DFT results

formula	symmetry	method	result
MgCdS2	P4/mmm, #123	DFT-r2SCAN	effective hole mass parallel to the ab plane 0.78 m₀; hole effective mass along the c axis 0.31 m₀
CsHgAsO4	P-1	DFT-r2SCAN	mh* (11° from a) 2.4 m₀; mh* (7° from b) 5.6 m₀; hole effective mass at 2 degrees from the direction perpendicular to the ab plane 27 m₀
C9H9BrO3	P21	r2SCAN+rVV10	b-axis hole effective mass 1.5 m₀
LaAg2Cl5	C2/c, #15	r2SCAN+rVV10	m*h (2° off [101]) 2.3 m₀; b-axis hole effective mass 4.1 m₀; m*h (17° off [10−1]) 4.5 m₀
ScTeI	Pmmn	r2SCAN+rVV10	effective hole mass parallel to a 0.20 m₀; b-axis hole effective mass 0.44 m₀; hole effective mass along the c axis 9.8 m₀
Rb2MoOF5	I4mm, #107	r2SCAN+U	effective hole mass parallel to the ab plane 12 m₀
TlReF6	C2/m	DFT-r2SCAN	mh* (3° from a) 3.6 m₀; hole effective mass at 3 degrees from the direction perpendicular to the ab plane 4.1 m₀; b-axis hole effective mass 46 m₀
Ni2P2Se3S3	P1, #1	r2SCAN+rVV10	m*h (6° off [10−1]) 1.8 m₀; hole effective mass at 6° from the normal to the ac plane 3.0 m₀; m*h (7° off [101]) 5.5 m₀